| crystal | space group | theory | density of states within about 0.2 eV of the Fermi level [states/eV per atom] |
|---|---|---|---|
| HfZr₄C₄ | I4/m | optPBE-vdW | 0.268 |